Task: estimate the r²SCAN result for the (100) surface of LaCoAl4 [Pmma] (ending in half a plane of Al over Al and LaCoAl).
Answer: half the trace of the surface stress tensor (tensile positive) 0.2 N/m

Task: estimate the r²SCAN result for the (1 0 0) face of TiZn3Zr2 [P4/mmm, #123] (top layer half a layer of Zn, then Zr2Ti).
Answer: half the trace of the surface stress tensor (tensile positive) 2.4 N/m

Task: estimate the r2SCAN+rVV10 result for the (1 0 0) face of β-selenious anhydride (top layer half a layer of SeO, then O).
Answer: half the trace of the surface stress tensor (tensile positive) -0.4 N/m

Q: What does r²SCAN give for the (1 0 0) face of FeNb4P [P4/mcc, #124] (top layer half a layer of P, then Nb)?
A: The half the trace of the surface stress tensor (tensile positive) is 0.8 N/m.

Task: estimate the r²SCAN result for the (2 1 0) face of CoPTi [Pnma, #62] (top layer P, then Ti).
Answer: half the trace of the surface stress tensor (tensile positive) 2.5 N/m

Task: estimate the r2SCAN+U result for the (0001) face of Mn3O7Zn [R-3, #148] (top layer Zn, then 7 O).
Answer: half the trace of the surface stress tensor (tensile positive) -0.7 N/m

Task: estimate the r²SCAN result for the (112) surface of SrAu2Sn2 [P4/nmm] (ending in AuSn over Sr2Au2Sn2).
Answer: half the trace of the surface stress tensor (tensile positive) 0.4 N/m

Q: What does r²SCAN give for the (1 1 1) face of Cu3Au-type InPt3 (top layer InPt3, then InPt3)?
A: The half the trace of the surface stress tensor (tensile positive) is 2.6 N/m.

Task: estimate the r²SCAN result for the (2 1 0) face of AsRhV [Pnma, #62] (top layer As, then V).
Answer: half the trace of the surface stress tensor (tensile positive) 2.3 N/m

Q: What does r2SCAN+rVV10 give for the (10-10) face of Ca3Cu2Mg2Sb4 [P-3m1, #164] (top layer half a layer of Ca, then MgCuSb2)?
A: The half the trace of the surface stress tensor (tensile positive) is 0.1 N/m.

Q: What does r²SCAN give for the (1 1 0) face of full-Heusler Ga2LiRh (top layer Ga2LiRh, then Ga2LiRh)?
A: The half the trace of the surface stress tensor (tensile positive) is 2.5 N/m.

Q: What does r²SCAN give for the (1 1 0) face of europium digermanide [Cmmm, #65] (top layer Ge, then Eu)?
A: The half the trace of the surface stress tensor (tensile positive) is 0.1 N/m.

Q: What does r²SCAN give for the (0001) surface of LaZnAsO [R-3m] (ending in Zn over As)?
A: The half the trace of the surface stress tensor (tensile positive) is 0.1 N/m.

Q: What does r²SCAN give for the (1 0 0) face of Ag2CaSr2 [P4/mbm, #127] (top layer half a layer of Ca, then Ag)?
A: The half the trace of the surface stress tensor (tensile positive) is 0.4 N/m.

Q: What does r²SCAN give for the (0 0 1) face of Ga3Mg9Sr [C2/m, #12] (top layer half a layer of MgGa, then 2 Mg)?
A: The half the trace of the surface stress tensor (tensile positive) is 0.9 N/m.

Task: estimate the r²SCAN result for the (110) surface of BaNi2Ge2 [Pnma] (ending in Ge over Ba).
Answer: half the trace of the surface stress tensor (tensile positive) 0.7 N/m

Task: estimate the r²SCAN result for the (100) surface of TiCuSi [Pnma] (ending in Ti over Cu).
Answer: half the trace of the surface stress tensor (tensile positive) -0.9 N/m

Task: estimate the r²SCAN result for the (1 1 0) face of BCa2Pt6 [Fm-3m, #225] (top layer 2 Pt, then Ca2Pt2B).
Answer: half the trace of the surface stress tensor (tensile positive) 1.2 N/m

Task: estimate the r²SCAN result for the (1 0 0) face of C15 Al2Tm (top layer half a layer of Tm, then 2 Al).
Answer: half the trace of the surface stress tensor (tensile positive) 1.1 N/m

Task: estimate the r²SCAN result for the (1 1 0) face of A15 GeV3 (top layer half a layer of Ge, then V).
Answer: half the trace of the surface stress tensor (tensile positive) 2.0 N/m

Task: estimate the r2SCAN+rVV10 result for the (10-10) surface of BaAuAs [P63/mmc] (ending in AuAs over 2 Ba).
Answer: half the trace of the surface stress tensor (tensile positive) 0.1 N/m

Task: estimate the r²SCAN result for the (1 0 0) face of RhSiZr [Pnma, #62] (top layer Zr, then Rh).
Answer: half the trace of the surface stress tensor (tensile positive) -0.9 N/m

Q: What does r²SCAN give for the (101) surface of Fe2Pd3Au [P4/mmm] (ending in FePd over PdAu)?
A: The half the trace of the surface stress tensor (tensile positive) is 1.6 N/m.

Q: What does r²SCAN give for the (0 1 0) face of CaO5Te2 [P21/c, #14] (top layer O (out of TeO), then Ca, Te, Te (out of TeO) and O)?
A: The half the trace of the surface stress tensor (tensile positive) is 0.0 N/m.

Task: estimate the r2SCAN+U result for the (1 0 0) face of FeMnO8P2 [Pmn21, #31] (top layer 2 O, then MnFeP2O4).
Answer: half the trace of the surface stress tensor (tensile positive) -0.2 N/m

Q: What does r²SCAN give for the (100) surface of VAuAl [P4/nmm] (ending in half a plane of VAuAl over VAuAl)?
A: The half the trace of the surface stress tensor (tensile positive) is 1.2 N/m.

Q: What does r²SCAN give for the (0 0 1) face of AlCo2Ga [P4/mmm, #123] (top layer half a layer of GaAl, then 2 Co)?
A: The half the trace of the surface stress tensor (tensile positive) is 2.4 N/m.

Task: estimate the r²SCAN result for the (1 0 0) face of Ru2Si [Pnma, #62] (top layer Ru, then Ru and Si).
Answer: half the trace of the surface stress tensor (tensile positive) 1.2 N/m

Q: What does r²SCAN give for the (1 0 0) face of CoRh2Se4 [C2/m, #12] (top layer half a layer of Co, then 2 Se)?
A: The half the trace of the surface stress tensor (tensile positive) is 0.6 N/m.

Q: What does r²SCAN give for the (1 0 1) face of N5Nb4 [I4/m, #87] (top layer N, then Nb)?
A: The half the trace of the surface stress tensor (tensile positive) is -1.1 N/m.

Q: What does r²SCAN give for the (10-11) face of 9R copper (top layer Cu, then Cu and Cu)?
A: The half the trace of the surface stress tensor (tensile positive) is 1.3 N/m.

Task: estimate the r2SCAN+rVV10 result for the (10-11) face of caesium bismuth bromide [P-3m1, #164] (top layer half a layer of Br, then CsBr).
Answer: half the trace of the surface stress tensor (tensile positive) 0.1 N/m